Relaxed structures from a DFT study of N on Ge's site at the 90° Shockley partial in Ge (Fd-3m)

They can include metastable forms and reference structures, such as a clean host or a free molecule. Learned potentials proposed many of the starting structures, and made any amorphous part.

The defect in the dipole's cell (Ge575N), relaxed in r2SCAN:
576
Lattice="19.6782 -19.7375 0.0104 21.9969 19.7375 -0.0297 0 0 16.0607" pbc="T T T"
Ge 20.5 -16.855 0.03
Ge 22.784 -16.018 0.022
Ge 15.727 -13.571 0.022
Ge 22.693 -13.558 0.013
Ge 18.046 -12.741 0.019
Ge 24.973 -12.69 0.005
Ge 11.008 -10.307 0.019
Ge 18.017 -10.271 0.012
Ge 24.947 -10.245 -0.003
Ge 20.339 -9.45 0.005
Ge 20.373 -6.985 0.003
Ge 8.612 -6.15 0.014
Ge 15.73 -6.159 0.001
Ge 22.698 -6.161 -0.005
Ge 8.527 -3.672 0.004
Ge 15.836 -3.688 0.001
Ge 22.812 -3.697 -0.007
Ge 36.273 -3.743 0.043
Ge 3.824 -2.882 0.032
Ge 18.209 -2.876 -0.004
Ge 31.851 -2.687 0.039
N 31.9 -0.774 0.04
Ge 18.534 -0.422 0.004
Ge 35.524 2.824 0.023
Ge 7.674 2.919 -0.001
Ge 21.164 2.872 -0.006
Ge 14.361 3.024 0.013
Ge 30.631 3.568 0.042
Ge 23.514 3.695 -0.009
Ge 37.826 3.7 0.008
Ge 16.663 3.774 -0.003
Ge 30.658 6.07 0.008
Ge 16.72 6.214 0.001
Ge 23.617 6.159 -0.006
Ge 33.002 6.924 -0.002
Ge 19.027 7.013 -0.005
Ge 25.961 6.962 -0.003
Ge 25.987 9.433 -0.002
Ge 19.043 9.464 0.003
Ge 28.322 10.243 0.011
Ge 14.445 10.289 0.014
Ge 21.35 10.283 -0.005
Ge 14.403 12.73 0.047
Ge 21.309 12.743 0.001
Ge 28.292 12.726 0.001
Ge 16.691 13.55 0.014
Ge 23.617 13.56 -0.002
Ge 23.515 16.023 0.003
Ge 18.863 16.847 0.02
Ge 3.487 -0.417 0.096
Ge 38.199 -0.435 0.057
Ge 1.119 0.414 0.056
Ge 7.95 0.449 0.08
Ge 35.827 0.361 0.104
Ge 13.929 0.645 0.272
Ge 11.607 0.651 1.306
Ge 31.739 0.049 1.835
Ge 11.045 3.005 1.841
Ge 12.197 -6.087 1.946
Ge 12.234 -3.581 1.877
Ge 29.132 -0.515 1.887
Ge 24.379 0.396 1.921
Ge 8.717 7.078 1.933
Ge 17.039 -16.849 2.043
Ge 19.336 -16.016 2.038
Ge 19.23 -13.556 2.025
Ge 26.125 -13.521 1.998
Ge 14.515 -12.785 2.028
Ge 21.534 -12.732 2.017
Ge 14.506 -10.292 2.015
Ge 21.5 -10.272 2.01
Ge 28.377 -10.234 1.972
Ge 16.842 -9.458 2.022
Ge 30.69 -9.469 1.989
Ge 9.841 -9.448 2.029
Ge 23.804 -9.438 2.006
Ge 16.877 -6.978 2.021
Ge 23.836 -6.986 2.001
Ge 30.672 -7.046 1.986
Ge 9.844 -6.936 2.016
Ge 19.221 -6.165 2.013
Ge 26.146 -6.169 1.988
Ge 32.918 -6.134 2.034
Ge 5.031 -3.695 2.044
Ge 19.333 -3.695 2.015
Ge 26.25 -3.72 1.986
Ge 21.684 -2.872 1.998
Ge 28.563 -2.92 1.997
Ge 35.149 -2.877 2.049
Ge 7.353 -2.83 2.05
Ge 14.679 -2.815 1.985
Ge 21.996 -0.417 1.981
Ge 17.497 0.427 2.032
Ge 39.347 0.423 2.026
Ge 31.851 2.611 1.978
Ge 4.263 2.888 2.023
Ge 17.723 2.887 2.009
Ge 24.68 2.852 1.983
Ge 27.08 3.622 1.977
Ge 34.219 3.558 2.006
Ge 20.047 3.707 2.002
Ge 6.51 3.771 1.983
Ge 13.274 3.904 1.993
Ge 27.141 6.106 1.988
Ge 34.178 6.066 2.006
Ge 20.149 6.167 2.002
Ge 13.298 6.311 2.004
Ge 29.505 6.891 2.034
Ge 22.471 6.991 1.999
Ge 15.604 7.054 2.006
Ge 29.515 9.403 2.016
Ge 15.599 9.487 2.015
Ge 22.501 9.456 2.004
Ge 17.897 10.294 2.008
Ge 24.825 10.272 2.003
Ge 17.851 12.741 2.015
Ge 24.794 12.742 2.008
Ge 20.144 13.562 2.01
Ge 27.116 13.571 2.008
Ge 20.037 16.015 2.014
Ge 22.322 16.847 2.008
Ge 22 19.311 2.021
Ge 32.87 -3.667 2.085
Ge 34.515 -0.482 2.058
Ge 15.181 -0.383 2.083
Ge 4.664 0.433 2.102
Ge 7.08 -0.358 2.204
Ge 11.741 -0.356 3.61
Ge 27.845 0.319 3.844
Ge 11.129 -2.766 3.912
Ge 25.475 -0.434 3.924
Ge 9.889 3.859 3.862
Ge 9.873 6.285 3.917
Ge 20.508 -16.85 4.046
Ge 22.79 -16.011 4.04
Ge 15.735 -13.57 4.034
Ge 22.688 -13.557 4.026
Ge 18.053 -12.741 4.032
Ge 24.977 -12.726 4.016
Ge 11.006 -10.316 4.032
Ge 18.025 -10.274 4.024
Ge 24.939 -10.28 4.01
Ge 20.345 -9.453 4.018
Ge 27.232 -9.459 3.99
Ge 13.333 -9.434 4.014
Ge 20.382 -6.989 4.014
Ge 27.237 -7.031 3.998
Ge 13.35 -6.928 3.989
Ge 29.545 -6.29 4
Ge 22.702 -6.159 4.006
Ge 8.682 -6.063 4.035
Ge 15.712 -6.13 4.026
Ge 29.579 -3.888 3.999
Ge 22.818 -3.699 3.999
Ge 36.293 -3.734 4.04
Ge 15.79 -3.647 4.032
Ge 8.668 -3.539 4.029
Ge 3.797 -2.892 4.042
Ge 18.185 -2.859 4.022
Ge 25.144 -2.88 3.983
Ge 38.212 -0.424 4.007
Ge 1.135 0.421 4.036
Ge 20.888 0.416 4.018
Ge 35.833 0.385 3.96
Ge 28.222 2.759 3.995
Ge 35.507 2.845 4.018
Ge 14.296 2.913 3.977
Ge 21.176 2.873 4.004
Ge 7.622 3.019 4.018
Ge 16.607 3.721 4.01
Ge 23.529 3.692 3.987
Ge 37.82 3.703 4.014
Ge 30.683 5.967 4.032
Ge 16.697 6.178 4.01
Ge 23.63 6.162 3.998
Ge 33.003 6.909 4.016
Ge 19.009 6.99 4.007
Ge 25.978 6.965 3.991
Ge 12.16 7.086 4.006
Ge 19.033 9.445 4.009
Ge 26.007 9.448 4.002
Ge 12.148 9.508 4.007
Ge 14.446 10.311 4.009
Ge 21.339 10.271 4.011
Ge 28.346 10.279 4.011
Ge 21.3 12.731 4.015
Ge 14.406 12.752 4.016
Ge 28.339 12.78 4.009
Ge 16.698 13.559 4.02
Ge 23.606 13.551 4.013
Ge 23.496 16.011 4.013
Ge 18.88 16.855 4.017
Ge 3.466 -0.425 4.051
Ge 18.511 -0.404 4.079
Ge 14.037 0.449 4.061
Ge 30.694 3.405 4.055
Ge 31.787 -2.939 4.18
Ge 8.044 0.629 4.307
Ge 31.332 -0.541 4.586
Ge 10.357 0.64 5.346
Ge 29.037 -0.625 5.741
Ge 10.923 2.983 5.87
Ge 19.224 -13.563 6.044
Ge 26.121 -13.509 6.039
Ge 14.552 -12.742 6.039
Ge 21.529 -12.739 6.037
Ge 14.526 -10.263 6.021
Ge 21.493 -10.279 6.029
Ge 28.384 -10.253 5.993
Ge 9.838 -9.455 6.039
Ge 23.796 -9.452 6.017
Ge 30.684 -9.451 6.027
Ge 16.859 -9.445 6.029
Ge 16.891 -6.974 6.022
Ge 23.821 -7.001 6.016
Ge 30.68 -7.03 6.03
Ge 9.842 -6.947 6.038
Ge 19.233 -6.162 6.019
Ge 26.127 -6.192 6.003
Ge 12.189 -6.095 6.013
Ge 26.205 -3.753 5.999
Ge 5.013 -3.717 6.038
Ge 19.349 -3.698 6.015
Ge 12.219 -3.59 5.987
Ge 28.508 -2.991 5.978
Ge 21.699 -2.869 6.005
Ge 7.315 -2.826 6.026
Ge 22.031 -0.417 6.001
Ge 34.934 -0.43 6.048
Ge 24.387 0.409 5.951
Ge 39.367 0.417 6.01
Ge 4.267 2.899 6.038
Ge 17.709 2.884 6.021
Ge 24.669 2.865 5.995
Ge 13.234 3.749 5.992
Ge 20.043 3.7 6.008
Ge 27.05 3.656 5.978
Ge 34.315 3.662 6.046
Ge 6.519 3.792 6.047
Ge 27.13 6.128 6.001
Ge 34.231 6.136 6.026
Ge 13.266 6.197 5.997
Ge 20.146 6.164 6.013
Ge 29.495 6.901 6.009
Ge 15.567 7.017 6.01
Ge 22.473 6.98 6.007
Ge 8.732 7.05 5.953
Ge 22.5 9.446 6.015
Ge 29.51 9.407 6.01
Ge 15.579 9.465 6.015
Ge 17.888 10.263 6.013
Ge 24.825 10.258 6.012
Ge 17.851 12.709 6.013
Ge 24.788 12.727 6.016
Ge 20.139 13.558 6.02
Ge 27.109 13.55 6.017
Ge 20.042 16.017 6.024
Ge 22.33 16.849 6.024
Ge 22.043 19.32 6.023
Ge 17.02 -16.856 6.058
Ge 19.323 -16.025 6.054
Ge 32.976 -6.24 6.073
Ge 32.948 -3.821 6.113
Ge 35.172 -2.902 6.052
Ge 14.632 -2.813 6.065
Ge 6.797 -0.386 6.137
Ge 4.492 0.429 6.085
Ge 17.327 0.436 6.087
Ge 32.012 2.746 6.132
Ge 14.899 -0.344 6.199
Ge 32.632 0.339 6.444
Ge 10.224 -0.391 7.627
Ge 27.958 0.332 7.805
Ge 10.848 -2.805 7.92
Ge 25.536 -0.429 7.933
Ge 9.89 3.841 7.912
Ge 22.692 -13.558 8.045
Ge 24.972 -12.693 8.037
Ge 18.019 -10.267 8.043
Ge 24.945 -10.248 8.029
Ge 13.343 -9.457 8.03
Ge 20.341 -9.448 8.036
Ge 27.247 -9.43 8
Ge 13.376 -6.968 8.004
Ge 20.374 -6.983 8.033
Ge 27.268 -6.989 8.011
Ge 8.611 -6.152 8.044
Ge 15.73 -6.158 8.031
Ge 22.698 -6.159 8.023
Ge 29.574 -6.187 8.031
Ge 36.316 -3.79 8.028
Ge 8.524 -3.673 8.035
Ge 15.836 -3.686 8.029
Ge 22.812 -3.695 8.019
Ge 29.61 -3.742 8.029
Ge 18.209 -2.873 8.021
Ge 25.145 -2.873 8.001
Ge 18.541 -0.419 8.024
Ge 38.339 -0.432 8.045
Ge 20.884 0.418 7.991
Ge 36.038 0.379 8.036
Ge 28.219 2.798 7.969
Ge 7.672 2.917 8.03
Ge 21.168 2.874 8.016
Ge 14.361 3.025 8.041
Ge 30.63 3.573 8.043
Ge 23.52 3.692 8.004
Ge 37.825 3.707 8.049
Ge 16.661 3.782 8.023
Ge 30.655 6.07 8.031
Ge 16.715 6.224 8.024
Ge 23.621 6.157 8.017
Ge 9.864 6.264 7.962
Ge 32.999 6.929 8.026
Ge 12.163 7.041 8.002
Ge 19.027 7.014 8.021
Ge 25.967 6.957 8.013
Ge 25.988 9.429 8.022
Ge 12.156 9.461 8.005
Ge 19.041 9.464 8.027
Ge 28.328 10.226 8.029
Ge 14.456 10.262 8.04
Ge 21.349 10.281 8.023
Ge 21.307 12.74 8.028
Ge 28.293 12.715 8.026
Ge 16.715 13.513 8.024
Ge 23.616 13.558 8.026
Ge 23.515 16.021 8.031
Ge 18.891 16.836 8.037
Ge 20.501 -16.855 8.065
Ge 22.784 -16.019 8.055
Ge 15.733 -13.564 8.054
Ge 18.051 -12.736 8.052
Ge 11.007 -10.304 8.051
Ge 3.824 -2.884 8.062
Ge 3.49 -0.418 8.135
Ge 1.127 0.414 8.101
Ge 7.943 0.446 8.113
Ge 35.524 2.819 8.061
Ge 14.427 12.69 8.067
Ge 31.918 -2.975 8.157
Ge 13.93 0.646 8.301
Ge 32.496 -0.646 8.718
Ge 11.608 0.65 9.335
Ge 34.768 -0.636 9.848
Ge 12.234 -3.58 9.908
Ge 24.345 0.404 9.941
Ge 11.046 3.003 9.871
Ge 26.121 -13.528 10.029
Ge 21.531 -12.734 10.05
Ge 14.498 -10.302 10.046
Ge 21.498 -10.274 10.041
Ge 28.373 -10.249 10.004
Ge 30.686 -9.494 10.021
Ge 23.801 -9.439 10.037
Ge 30.675 -7.077 10.022
Ge 23.83 -6.985 10.031
Ge 9.843 -6.935 10.048
Ge 19.216 -6.168 10.041
Ge 26.139 -6.167 10.018
Ge 12.196 -6.087 9.977
Ge 19.327 -3.698 10.041
Ge 26.234 -3.713 10.015
Ge 21.675 -2.872 10.022
Ge 28.546 -2.913 10.045
Ge 14.68 -2.814 10.015
Ge 21.974 -0.416 10.005
Ge 28.789 -0.448 9.952
Ge 17.725 2.893 10.035
Ge 24.666 2.857 10.009
Ge 34.167 3.523 10.048
Ge 27.06 3.637 10
Ge 20.051 3.708 10.029
Ge 6.508 3.766 10.015
Ge 13.275 3.902 10.023
Ge 34.156 6.044 10.033
Ge 27.134 6.117 10.018
Ge 20.149 6.17 10.031
Ge 13.299 6.307 10.034
Ge 22.474 6.988 10.026
Ge 8.714 7.066 9.964
Ge 15.607 7.05 10.041
Ge 29.512 9.403 10.047
Ge 22.499 9.454 10.034
Ge 17.902 10.285 10.04
Ge 24.825 10.268 10.031
Ge 17.858 12.728 10.046
Ge 24.791 12.738 10.038
Ge 20.147 13.557 10.042
Ge 27.115 13.565 10.035
Ge 20.045 16.009 10.043
Ge 22.326 16.844 10.041
Ge 17.037 -16.857 10.078
Ge 19.333 -16.019 10.073
Ge 19.228 -13.56 10.058
Ge 14.499 -12.8 10.059
Ge 16.836 -9.465 10.052
Ge 9.838 -9.447 10.061
Ge 16.872 -6.983 10.051
Ge 32.965 -6.288 10.113
Ge 32.949 -3.874 10.149
Ge 5.027 -3.699 10.075
Ge 35.214 -3.026 10.059
Ge 7.35 -2.832 10.082
Ge 15.188 -0.381 10.11
Ge 4.655 0.429 10.143
Ge 17.506 0.431 10.057
Ge 39.349 0.415 10.082
Ge 31.704 2.761 10.129
Ge 4.262 2.884 10.056
Ge 29.5 6.892 10.065
Ge 15.603 9.481 10.054
Ge 22.001 19.308 10.071
Ge 7.074 -0.36 10.24
Ge 31.077 0.361 10.386
Ge 11.746 -0.356 11.639
Ge 11.13 -2.765 11.942
Ge 27.658 0.375 11.938
Ge 9.889 3.854 11.893
Ge 9.872 6.279 11.949
Ge 24.973 -12.731 12.047
Ge 24.933 -10.286 12.04
Ge 20.336 -9.462 12.048
Ge 27.225 -9.468 12.019
Ge 13.33 -9.438 12.045
Ge 20.371 -6.998 12.044
Ge 27.223 -7.042 12.024
Ge 13.349 -6.93 12.02
Ge 29.532 -6.313 12.022
Ge 22.69 -6.166 12.036
Ge 29.556 -3.911 12.03
Ge 22.794 -3.707 12.027
Ge 25.113 -2.884 12.013
Ge 25.347 -0.428 11.991
Ge 38.131 -0.439 12.031
Ge 35.703 0.338 11.972
Ge 28.162 2.8 12.048
Ge 35.468 2.811 12.04
Ge 14.299 2.913 12.008
Ge 21.174 2.874 12.036
Ge 7.623 3.015 12.049
Ge 16.611 3.719 12.041
Ge 23.526 3.692 12.023
Ge 37.793 3.675 12.042
Ge 16.699 6.176 12.046
Ge 23.628 6.162 12.032
Ge 19.01 6.992 12.041
Ge 25.975 6.967 12.028
Ge 12.161 7.075 12.038
Ge 19.031 9.448 12.049
Ge 26.004 9.449 12.035
Ge 12.15 9.493 12.041
Ge 21.339 10.27 12.045
Ge 28.343 10.281 12.042
Ge 28.338 12.781 12.039
Ge 23.604 13.549 12.046
Ge 20.507 -16.855 12.079
Ge 22.787 -16.016 12.072
Ge 15.716 -13.593 12.063
Ge 22.685 -13.562 12.058
Ge 18.038 -12.757 12.062
Ge 11.003 -10.317 12.064
Ge 18.014 -10.288 12.055
Ge 8.681 -6.062 12.066
Ge 15.71 -6.132 12.057
Ge 36.327 -3.775 12.089
Ge 15.79 -3.648 12.063
Ge 8.668 -3.539 12.06
Ge 31.784 -3.008 12.139
Ge 3.793 -2.895 12.077
Ge 18.185 -2.859 12.052
Ge 3.453 -0.429 12.096
Ge 18.511 -0.404 12.11
Ge 1.115 0.415 12.091
Ge 14.043 0.449 12.09
Ge 20.888 0.417 12.055
Ge 30.648 6.036 12.115
Ge 32.991 6.906 12.05
Ge 14.456 10.271 12.073
Ge 14.427 12.7 12.111
Ge 21.297 12.731 12.052
Ge 16.71 13.525 12.066
Ge 23.491 16.01 12.051
Ge 18.891 16.85 12.051
Ge 30.613 3.516 12.194
Ge 8.049 0.626 12.338
Ge 31.208 -0.664 12.639
Ge 10.362 0.639 13.376
Ge 28.913 -0.651 13.739
Ge 10.925 2.983 13.901
Ge 14.513 -10.285 14.05
Ge 28.383 -10.253 14.022
Ge 23.789 -9.46 14.047
Ge 23.809 -7.01 14.045
Ge 26.112 -6.204 14.029
Ge 12.19 -6.093 14.043
Ge 26.165 -3.768 14.024
Ge 19.342 -3.704 14.048
Ge 12.221 -3.589 14.017
Ge 28.461 -3.024 13.999
Ge 21.691 -2.874 14.042
Ge 24.349 0.412 14.04
Ge 24.65 2.868 14.044
Ge 13.236 3.747 14.025
Ge 20.044 3.699 14.043
Ge 27.026 3.664 14.048
Ge 27.119 6.138 14.049
Ge 13.267 6.194 14.032
Ge 20.146 6.163 14.047
Ge 22.473 6.98 14.042
Ge 8.732 7.05 13.983
Ge 22.5 9.446 14.048
Ge 24.824 10.258 14.046
Ge 24.788 12.728 14.048
Ge 27.109 13.551 14.048
Ge 17.007 -16.868 14.084
Ge 19.313 -16.036 14.08
Ge 19.215 -13.573 14.073
Ge 26.122 -13.51 14.068
Ge 14.528 -12.771 14.068
Ge 21.521 -12.747 14.066
Ge 21.486 -10.287 14.059
Ge 9.837 -9.452 14.071
Ge 16.848 -9.459 14.059
Ge 30.684 -9.456 14.055
Ge 16.884 -6.984 14.053
Ge 30.671 -7.036 14.055
Ge 9.843 -6.945 14.069
Ge 19.226 -6.169 14.05
Ge 32.948 -6.2 14.119
Ge 32.918 -3.757 14.144
Ge 5.014 -3.718 14.07
Ge 35.172 -2.926 14.078
Ge 7.316 -2.826 14.057
Ge 14.634 -2.813 14.096
Ge 34.829 -0.483 14.114
Ge 22.005 -0.421 14.058
Ge 4.498 0.429 14.115
Ge 17.329 0.434 14.121
Ge 39.261 0.397 14.064
Ge 4.269 2.898 14.068
Ge 17.71 2.881 14.054
Ge 34.269 3.599 14.08
Ge 6.521 3.792 14.077
Ge 34.201 6.092 14.054
Ge 29.472 6.945 14.078
Ge 15.572 7.005 14.054
Ge 15.585 9.449 14.074
Ge 29.501 9.435 14.058
Ge 17.886 10.267 14.06
Ge 17.848 12.717 14.074
Ge 20.135 13.563 14.06
Ge 20.033 16.023 14.07
Ge 22.322 16.85 14.063
Ge 21.979 19.315 14.068
Ge 6.802 -0.387 14.169
Ge 14.901 -0.344 14.231
Ge 31.952 2.655 14.217
Ge 32.471 0.147 14.535
Ge 10.229 -0.39 15.656
Ge 10.851 -2.805 15.95
Ge 28.036 0.292 15.894
Ge 9.891 3.845 15.942
Ge 27.249 -9.421 16.027
Ge 13.376 -6.969 16.033
Ge 27.269 -6.978 16.036
Ge 29.578 -6.169 16.046
Ge 29.615 -3.722 16.029
Ge 25.146 -2.876 16.042
Ge 25.577 -0.436 15.983
Ge 20.873 0.417 16.043
Ge 28.23 2.773 16.011
Ge 9.865 6.268 15.993
Ge 12.163 7.046 16.033
Ge 12.153 9.468 16.038
Ge 13.342 -9.459 16.059
